Crystal  Symmetry  Case  Method  Remark  Spin population summed over all Be atoms [electrons]  Spin population summed over all C atoms [electrons]
cubic C  Fd$\bar{3}$m  beryllium–vacancy pair, spin-1/2 center with charge -3, near-Cs symmetry  PBEsol on HSE06 geometries  not a gapped ground state in this method  0.01  0.99